DFT results

Zr3AlN(010)/Sr2Ta2O7(010) interface
functional: r²SCAN+rVV10
d_min (film–substrate): 2.08 Å
interfacial dipole shift: 1.04 eV